When a (11-20)-oriented surface of TiCrC in P-62m (terminated by Cr over 2 Ti and, on the other side, terminated by 2 Cr over 3 C) is calculated with r2SCAN, the mean surface energy γ is 2.47 J/m^2 and the isotropic part of the mean tensile surface stress is 4.5 N/m.

We ran r2SCAN+rVV10 on the (100) surface of Cu2CdIn2Se5 in Cm (ending in CuSe over InSe and, on the other side, ending in CdSe over In) and found that its mean surface energy γ is 0.65 J/m^2 and its isotropic part of the mean tensile surface stress is -0.1 N/m.